| Crystal | System | Theory | Remark | Fermi level above the amorphous InGaZn4O7 VBM at which charge states 0 and -1 have equal formation energy [eV] |
|---|---|---|---|---|
| Y on Hf's site near the interface of amorphous HfO2 on amorphous InGaZn4O7 | 0.7 Å into the amorphous HfO2 from interface 1, at a site bonded to 5 O | DFT-r2SCAN | one site in one model; a metastable level in HSE06; the same calculation in HSE06 missed its lab check | 0.79 |